Computed values

Task: estimate the DFT-PBE result for Cr2Hf4CN [P-3m1].
Answer: magnetic moment 0.58 μB per atom

Q: What does DFT (r2SCAN) give for TaTi2KO6 [P4mm] (at 10 GPa) (remark: not the ground state)?
A: The magnetic moment is 0.17 μB per atom.

Task: estimate the DFT-PBE result for PtCo2Fe [Fm-3m] (on the lattice of FeCo2Ge).
Answer: magnetic moment 1.63 μB per atom

Q: What does DFT-PBE give for TaVSe4 [P-6m2] (-3% biaxial strain in the (0001) plane)?
A: The magnetic moment is 0.15 μB per atom.

Task: estimate the DFT-PBE result for Cu2Sb-type AlMnGe [P4/nmm] (-3% uniaxial strain along [001]).
Answer: magnetic moment 0.57 μB per atom
In the lab, unstrained AlMnGe (Cu2Sb type, P4/nmm) shows a saturation moment per atom of 0.567 μB (spontaneous moment).

Task: estimate the WC result for Fe3Al [Fm-3m] (at 5 GPa).
Answer: magnetic moment 1.39 μB per atom
When Fe3Al (Fm-3m) at ambient pressure is measured, the saturation moment per atom is 1.3 μB.

Q: What does DFT-PBE give for CrTi6C4Al [P-6m2] (+0.5% biaxial strain in the (0001) plane)?
A: The magnetic moment is 0.18 μB per atom.

Task: estimate the RPBE result for a 2D sheet of CrBr3.
Answer: magnetic moment 0.75 μB per atom